Computed values

| Crystal | Functional | d(B-Br) for the reacting bond of reactant 1 [Å] | First-reactant Mayer bond order for the B–Br bond that undergoes reaction | net charge on the B atom in reactant 1 by Hirshfeld partitioning [e] | Si–H bond length (reacting bond, second reactant) [Å] | Mayer bond order of the reacting Si-H bond in the second reactant | Hirshfeld atomic charge q(Si) in the second reactant [e] |
|---|---|---|---|---|---|---|---|
| gas-phase formation of BHBr₂ and SiBr(CH₃)₃ from BBr₃ and SiH(CH₃)₃ via ligand exchange | ωB97X-D3(BJ) | 1.89 | 1.38 | 0.09 | 1.49 | 0.94 | 0.36 |